Calculated properties

When monoclinic HfO2 (P21/c) is calculated with HSE06 with spin-orbit coupling, the HSE06 band gap including spin–orbit coupling is 5.68 eV and the topologically nontrivial band gap calculated with HSE06 is 0.00 eV.